First-principles data

## near-interface As vacancy at Al2O3 on As-terminated In0.5Ga0.5As(001), 1.1 Å below the upper Al2O3/As-terminated In0.5Ga0.5As(001) interface (interface 1), in the In0.5Ga0.5As
HSE results
remark: one site in one model; shallow levels aren't counted
stable charge state at the VBM of In0.5Ga0.5As: 3 e
q(E_F = E_CBM), In0.5Ga0.5As: 1 e